{"formula": "amorphous In-Ga oxide (In:Ga = 1:5)", "case": "Ga atom (neighbours O at 1.83, 1.83, 1.90 and 1.93 Å; nearest metal Ga at 2.82 Å; 3.17 Å from the defect) at interstitial H (charge +1; as a hydroxyl; nearest metals Ga at 2.5 Å, Ga at 2.5 Å, Ga at 2.7 Å, Ga at 2.8 Å and Ga at 3.1 Å)", "xc": "LAK ΔSCF on r²SCAN geometries", "remark": "not checked against measurements; a learned potential made the glass; without the cell's charged background, about 0.2 eV higher per unit of positive charge", "gallium 2p core-level binding energy minus its mean value in the film without defects [eV]": 0.48}
{"formula": "Si–Si bond oxidation in Si(SiH3)2(OH)-SiH3 (Si cluster model) by aqueous HO2⁻", "case": "4 extra explicit H2O, [etchant] = 1 M, multistep oxidation pathway", "xc": "r²SCAN-D4/SMD//B3LYP-D4", "remark": "this method missed its lab check", "Gibbs free energy of the reactant complex relative to the separated reactants at 25 °C [kJ/mol]": -21.0, "activation free energy from the separated reactants to the first transition state (Si–O bond formation) at 25 °C [kJ/mol]": 18.8, "free energy of the adduct intermediate relative to the isolated reactants at 25 °C [kJ/mol]": -3.1, "Gibbs free energy of TS2 (Si–O formation, Si–Si and O–O cleavage, H transfer) relative to the separated reactants at 25 °C [kJ/mol]": -10.6, "relative Gibbs energy of the post-reaction complex (25 °C, separated reactants as zero) [kJ/mol]": -520.7}
{"formula": "first transition state in the aqueous oxidation of the Si-Si bond of SiH2(OH)-Si(SiH3)2GeH3 (a cluster model of SiGe) by HO2⁻", "case": "3 further explicit waters, etchant at 1 mol/L, multistep oxidation; at this point: Si-O forms", "xc": "ωB97M-V/SMD//B3LYP-D4", "Wiberg bond order between the central Si and the leaving Si": 0.90, "central Si atomic charge (IAO) [e]": 0.93, "IAO atomic charge on the departing Si atom [e]": -0.18, "Wiberg bond index of the forming Si–O bond": 0.21}
{"formula": "amorphous phase of In-Ga-Zn-O with 1:2:1 cation stoichiometry", "case": "In atom (neighbours O at 2.14, 2.15, 2.22 and 2.30 Å; nearest metal Zn at 2.96 Å; 2.39 Å from the defect) with the most spin in its sphere at an O vacancy (charge +1; the missing O was bonded to 3 In and 1 Ga; nearest metals In at 2.4 Å, In at 2.4 Å, In at 2.6 Å, Ga at 2.9 Å and Zn at 3.1 Å)", "xc": "HSE06 on r²SCAN geometries", "remark": "not checked against measurements; a learned potential made the glass; it may ionize in a larger cell; this method's Ga and In couplings were 30 to 70% too small in two measured radicals; the isotropic part lacks core polarization; this form is never the stable one in HSE06", "isotropic part of the ¹¹⁵In hyperfine tensor [MHz]": 5820, "smallest-magnitude principal value of the ¹¹⁵In hyperfine tensor [MHz]": 5769, "principal ¹¹⁵In hyperfine coupling constant of intermediate magnitude [MHz]": 5784, "¹¹⁵In HFCC (largest-magnitude principal component) [MHz]": 5905}
{"formula": "heavily titanium-doped β-Ga2O3 (C2/m) with dopants occupying 4.17% of the gallium sites (1.6×10²¹ atoms/cm³)", "case": "r2SCAN cell dimensions of the dopant-free crystal, periodic neutral dopants on 6-coordinate sites with O ligands, local point group m, spin-orbit effects excluded", "xc": "LAK on r²SCAN geometries", "remark": "the same calculation in HSE06 missed its lab check; the band is ill-defined, so it's taken as rigid; dopant states pin the Fermi level, so the carrier count is an estimate", "ε_F − ε_v [eV]": 3.511, "shift of the absorption edge to higher energy [eV]": 0.270}
{"formula": "cubic Sc2O3", "sg": "Ia-3", "case": "Sn on Sc's site, on the 8a site with 6 O neighbours at a mean 2.12 Å", "xc": "DD-RSH-CAM", "closest tin–oxygen distance, charge state +1 [Å]": 2.06, "Sn dopant offset from the lattice site at q = +1 [Å]": 0.00, "closest tin–oxygen distance, charge state -1 [Å]": 2.29, "Sn dopant offset from the lattice site at q = -1 [Å]": 0.23}
{"formula": "amorphous ternary oxide containing gallium and zinc in a mole ratio of 2 to 1", "case": "O atom (bonded to 2 Ga and 1 Zn at 1.85 to 2.05 Å), defect-free quenched configuration #2", "xc": "HSE06 on r²SCAN geometries", "remark": "such values missed their lab check; a learned potential made the glass", "¹⁷O quadrupolar coupling constant C_Q [MHz]": 5.16}
{"formula": "1T-rhodium ditelluride", "sg": "P-3m1, no. 164", "xc": "r²SCAN + Boltzmann transport with electron-phonon scattering", "remark": "this method missed its lab check on Hall coefficients for a constant mean free path; without dispersion, so weakly bound layers or chains may lie too far apart", "weak-field ordinary Hall coefficient at 295 K with the magnetic field along the a axis [×10⁻¹⁰ m³/C]": 0.587, "ordinary weak-field Hall coefficient at 295 K with the field along the c axis (negative for electron-like carriers) [×10⁻¹⁰ m³/C]": 1.02, "ordinary ⟨R_H⟩ (295 K, B → 0, orientation average) [×10⁻¹⁰ m³/C]": 0.733, "μ_Hall (295 K, e-ph scattering only, from direction-averaged quantities) [cm² V⁻¹ s⁻¹]": 1.9}
{"formula": "layered h-Al0.67Sc0.33N (constrained flat) with 6.25 cat.% Zn and charge-compensating nitrogen vacancies (2.08% of N sites)", "case": "stress-free, Al29Sc16Zn3N47 SQS supercell, one configuration", "xc": "DFT (LDA)", "remark": "not checked against measurements", "energy relative to the wurtzite-type (B4) structure [meV per formula unit]": 35.0}
{"formula": "CH3CH(CH3)CH2CH(CH3)CH3 adsorbed on the Ru(10-11) surface", "xc": "detailed balance with unit sticking on rev-vdW-DF2", "remark": "this method missed its lab check on binding energies", "lg(k_des/s⁻¹) at T = 200 °C": 8.4, "lg(k_des/s⁻¹) at T = 300 °C": 9.9, "lg(k_des/s⁻¹) at T = 400 °C": 10.8}
{"formula": "SiCl4 on the Si-terminated (021) facet of TiSi2 in the C49 structure (axis convention a < c < b)", "xc": "rev-vdW-DF2", "remark": "this method missed its lab check", "adsorption energy E_ads (negative = bound) [eV]": -0.35, "formation energy w.r.t. HCl(g) + SiH4(g) + H2(g) [eV]": -3.51}
{"formula": "beta-trisilicon tetranitride", "case": "manganese substituting for silicon (Mn_Si), total magnetic moment 2 μB for q = +1 and 3 μB for q = 0", "xc": "DFT-r2SCAN", "remark": "this method missed its lab check", "(+1/0) level relative to the valence band maximum [eV]": 0.49, "(+1/0) level's depth below the conduction band minimum [eV]": 4.50}
{"formula": "As-terminated GaAs(001) capped with Al2O3", "case": "Al atom (bonded to 3 O at 1.80 to 1.82 Å and 1 As at 2.41 Å; 0.9 Å into the amorphous Al2O3 from the interface) in a stack", "xc": "HSE06 ΔSCF", "remark": "atoms' shifts narrowly missed their lab check; one small model of the interface; the frozen core made Al's shifts 12% off in test molecules", "E_B − ⟨E_B⟩ for Al 2p (average taken inside the amorphous Al2O3) [eV]": -0.97}
{"formula": "Sn(NMe2)4 adsorbed on bare β-Ga2O3(010)", "case": "coverage 0.73 per nm², intact", "xc": "r²SCAN+rVV10", "remark": "partly dissociated, with a bond stretched by over 18%; the surface is metastable, as it has a lower form", "surface preparation energy (distortion to the adsorption geometry) [eV]": 1.90, "adsorbate distortion energy [eV]": 3.14, "adsorbate-surface interaction energy relative to the deformed fragments [eV]": -9.94, "nonlocal correlation contribution to the adsorption energy (dispersion) [eV]": -1.07}
{"formula": "aqueous SiH(NH2)2-NHSiH3 + H2O reaction assisted by H3PO4 (Si–N cleavage, cluster model of hydrogen-rich nitride or polysilazane)", "case": "3 added explicit waters, c(etchant) = 1 mol/L, along the associative path", "xc": "LC-ωPBE-D3(BJ)/SMD//B3LYP-D4", "remark": "this method missed its lab check", "Gibbs energy ΔG at 25 °C of the third intermediate (an adduct) referenced to infinitely separated reactants [kJ/mol]": -46.4, "free energy of the adduct INT4 relative to the isolated reactants at 25 °C [kJ/mol]": -58.2, "ΔG of TS5 (Si–O cleavage) vs. separated reactants at 25 °C [kJ/mol]": -34.0, "ΔG of the fifth intermediate (adduct) vs. separated reactants at 25 °C [kJ/mol]": -68.6, "free-energy change for forming the sixth intermediate (adduct) from the separated reactants at 25 °C [kJ/mol]": -25.4, "G(Int7, adduct) − G(separated reactants) at 25 °C [kJ/mol]": -50.1}
{"formula": "bcc-W(110)/fcc-Cu(111) interface at an interfacial F coverage of 7 atoms nm⁻²", "case": "written bottom/top, 14:18 surface unit cells matched, mismatch strain up to 1.3%, each crystal twisted by 6° from the previous one (close-packed rows)", "xc": "DFT-r2SCAN", "remark": "this method missed its lab check; an idealized interface; the parted faces rebuild; a lower structure may exist", "W_sep,min [J m-2]": 1.89}
{"formula": "gaseous SbOCl2", "case": "name: dichlorooxoantimony", "xc": "CCSD(T)//ωB97X-D3(BJ)", "remark": "not checked against measurements", "IP_vert [eV]": 10.69, "ionization energy (adiabatic, cation rearranged) [eV]": 9.28, "electron affinity (vertical) [eV]": 3.75, "EA_ad [eV]": 4.19, "anion VDE [eV]": 4.50}
{"formula": "GaSb (gallium(III) antimonide)", "sg": "F-43m, no. 216", "case": "intrinsic Frank partial, 1/3⟨111⟩ partial dislocation, line along ⟨110⟩, fault in the (111) plane, core configuration of lowest energy found, periodic dipoles with 18 Å between cores", "xc": "DFT-r2SCAN", "remark": "not checked against measurements", "shortest Ga-Sb bond length at the Ga core [Å]": 2.58, "length of the most extended gallium–antimony bond at the gallium core [Å]": 2.80, "shortest Ga–Ga bond in the Ga dislocation core [Å]": 2.47, "maximum Ga–Ga bond length at the Ga core [Å]": 2.53}
{"formula": "methylated amorphous SiO2 (a model of SiOCH), with 2.8 Si-CH3 and 1.4 OH per nm²", "case": "H2 adsorbed on a full inhibitor layer of methanesulfonic acid (bound by MeSO3H + OH* → CH3SO3* + H2O; 0.7 per nm²), 1.45 nm² cell", "xc": "transition-state theory on rev-vdW-DF2//r²SCAN+rVV10", "remark": "r2SCAN+rVV10 missed its lab check on layers' densities and losses; one patch of a glass that a learned potential made; the slab may have a lower form", "Arrhenius activation energy of molecular desorption at 250 °C [eV]": 0.01, "log10[k_des,mol (s⁻¹)] at 150 °C": 11.9, "log10[k_des,mol (s⁻¹)] at 250 °C": 11.9, "log10[k_des,mol (s⁻¹)] at 350 °C": 11.9, "log10[k_des,mol (s⁻¹)] at 450 °C": 11.9}
{"formula": "gas-phase negative ion formation via e⁻ + RuI2(CO)3 → RuI(CO)3 + I⁻", "xc": "ωB97M-V//ωB97X-D3(BJ)", "remark": "not checked against measurements", "thermochemical onset at 0 K [eV]": -1.07}
{"formula": "amorphous In-Ga-Zn oxide (In:Ga:Zn = 5:1:3)", "case": "O atom (bonded to 2 In and 1 Ga; 3.85 Å from the defect) at interstitial H (charge -1; as a hydroxyl; nearest metals Zn at 2.4 Å, Ga at 2.5 Å, In at 2.6 Å, In at 2.7 Å and In at 2.8 Å)", "xc": "DFT-r2SCAN", "remark": "not checked against measurements; a learned potential made the glass; metals trap two of the electrons, and in HSE06 such forms are almost never as stable as charge +1; without the cell's charged background, about 0.2 eV higher per unit of positive charge; with the core hole its sign may differ", "initial-state O 1s binding energy relative to the average for oxygen in the defect-free film [eV]": -0.16, "initial-state contribution to the O 1s binding energy shift, referenced to the same atom with no defect present [eV]": 0.08}
{"formula": "third transition state in the aqueous oxidation of the Ge-Si bond of Ge(GeH3)(SiH3)(OH)-SiH3 (a cluster model of SiGe) by HO2⁻", "case": "3 further explicit waters, etchant at 1 mol/L, multistep oxidation; at this point: Ge-O forms and O-O breaks", "xc": "B3LYP-D4/C-PCM", "Ge–Si distance to the leaving group [Å]": 4.675, "magnitude of the imaginary frequency ν‡ [1/cm]": 354, "forming Ge–O bond distance [Å]": 2.694, "angle θ between the incipient bond and the bond to the leaving group (LG) [deg]": 26}
{"formula": "transformation of H2O2 plus SiH(SiH3)(OSiH3)2 into H2O plus SiH(OSiH3)3 under aqueous conditions", "case": "undissociated solutes at 1 mol L⁻¹ in pure water, no explicit solvent molecules", "xc": "r²SCAN-D4/SMD//B3LYP-D4", "remark": "checked against only a few measurements", "ΔG at 25 °C [kJ/mol]": -540.8}
{"formula": "silicon nitride wet-etch step in which water, aided by H3PO4, cleaves the Si-N bond of the model cluster Si(OH)2F-NHSiH3 in aqueous solution", "case": "1 M etchant, 3 more waters treated explicitly, associative channel, distinct from the lowest-lying path found", "xc": "ωB97M-V/SMD//B3LYP-D4", "remark": "this method missed its lab check; ωB97M-V's Si-N barriers are far below those from measured etch rates", "effective activation Gibbs energy at 25 °C (maximum rise above the lowest preceding minimum, reactants included) [kJ/mol]": 50.4}
{"formula": "clean GaN(10-10) surface", "case": "reaction NH3(g) → NH2* + H* (dissociative adsorption; NH2 goes to the Ga atom and H to the N atom) at two top atoms that surface each other across a trough (bare Ga and bare N), slab model with a 1.32 nm² lateral cell", "xc": "transition-state theory on HSE06-D3(BJ)//r²SCAN+rVV10", "remark": "r2SCAN+rVV10 missed its lab check on barriers", "log10(k/s⁻¹) from the adsorbed state at 700 °C": 12.4, "log10(k/s⁻¹) from the adsorbed state at 900 °C": 12.5, "log10(k/s⁻¹) from the adsorbed state at 1100 °C": 12.6}
{"formula": "diamond-cubic Ge", "sg": "Fd-3m", "case": "vacancy of Ge, at the measured lattice, charge -2, spin 1, about C3v symmetry, nucleus: Ge with 4 Ge at 2.45 to 2.51 Å, 2.51 Å from the atom with the most spin, mean of 6 alike", "xc": "DD-PBE0 on HSE06 geometries", "remark": "the ground state is unsure; probably depends on the cell's size; sensitive to the k-mesh; rough, as it's sensitive to the k-mesh; the isotropic part lacks core polarization", "⁷³Ge Fermi contact hyperfine interaction [MHz]": -6.30, "⁷³Ge axial hyperfine parameter b (defined by A∥ = a + 2b) [MHz]": -1.31}
{"formula": "CuAl2 (copper dialuminide)", "sg": "I4/mcm, no. 140", "case": "interstitial phosphorus (P_i) diffusion, along [001], the fastest diffusion direction, p(PH3) = p(H2) = 1 bar, assuming a dilute solution and no compound formation", "xc": "r²SCAN + harmonic transition-state theory", "remark": "not checked against measurements", "log₁₀ of the permeability Φ (atoms m⁻¹ s⁻¹) at 100 °C": 2.7, "log₁₀ of the permeability Φ (atoms m⁻¹ s⁻¹) at 400 °C": 11.8, "log₁₀ of the permeability Φ (atoms m⁻¹ s⁻¹) at 800 °C": 16.2}
{"formula": "wurtzite AlN with Ca on 16.7% of the cation sites and Zr on 16.7% of the cation sites", "case": "(0001) film at 0% biaxial strain, one quasi-random Al32Ca8Zr8N48 cell", "xc": "DFT (LDA)", "remark": "not checked against measurements", "a [Å]": 3.285, "c [Å]": 5.085}
{"formula": "dissociative ionization of gas-phase IrCl(CO)2 by electron impact to give Ir(CO)2⁺ + Cl + 2e⁻", "xc": "B2GP-PLYP-D3(BJ)//ωB97X-D3(BJ)", "remark": "not checked against measurements; a ground state's spin is unsure", "thermochemical onset at 0 K [eV]": 12.51}
{"formula": "gaseous Rh", "case": "name: rhodium atom", "xc": "ωB97M-V//ωB97X-D3(BJ)", "remark": "not checked against measurements; a ground state's spin is unsure; an atom's spin-orbit lowering may be too small", "adiabatic ionisation potential (AIP) [eV]": 7.11}
{"formula": "C2H6 adsorbed on the Rh(211) surface", "xc": "detailed balance with unit sticking on rev-vdW-DF2", "remark": "this method missed its lab check on binding energies", "lg(k_des/s⁻¹) at T = 200 °C": 10.6, "lg(k_des/s⁻¹) at T = 300 °C": 11.2, "lg(k_des/s⁻¹) at T = 400 °C": 11.6}
{"formula": "an isolated pair of neutral Si and Cd atoms", "case": "lowest electronic state found, classical scattering by the repulsive part of the potential, Cd striking Si at rest, by laboratory energy", "xc": "scalar-relativistic r²SCAN", "remark": "not checked against measurements", "−(1/N)(dE/dx)_n at E = 500 eV [eV Å²]": 602, "−(1/N)(dE/dx)_n at E = 1501 eV [eV Å²]": 1120, "−(1/N)(dE/dx)_n at E = 5003 eV [eV Å²]": 1900, "−(1/N)(dE/dx)_n at E = 15008 eV [eV Å²]": 2720}